DFT results

Crystal & Space group & Case & Functional & Result & experiment \\
\hline
CaMg2AsBi & P3m1, #156 & - & PET-OMat-S+D3(BJ) (machine-learned potential) & wavenumber of the lowest-lying optical phonon at the Brillouin zone centre (negative if imaginary) 81.96 cm⁻¹ & - \\
HfV3C4 & C2/m, #12 & - & PET-OMat-S (machine-learned potential) & wavenumber of the lowest-lying optical phonon at the Brillouin zone centre (negative if imaginary) 133.2 cm⁻¹ & - \\
Li2AuGe & F-43m, #216 & - & DFT-PBEsol & wavenumber of the lowest-lying optical phonon at the Brillouin zone centre (negative if imaginary) 128.4 cm⁻¹ & - \\
tetragonal BaTiO3 & P4mm & +0.75% biaxial strain in the (001) plane & DFT-PBEsol & wavenumber of the lowest-lying optical phonon at the Brillouin zone centre (negative if imaginary) -168.4 cm⁻¹; mean electronic dielectric constant ε∞ 6.386; long-wavelength index of refraction (isotropic average) 2.527 & unstrained BaTiO3 (P4mm): electronic permittivity = 5.76 (square of refractive index); unstrained BaTiO3 (perovskite, P4mm): refractive index = 2.4 \\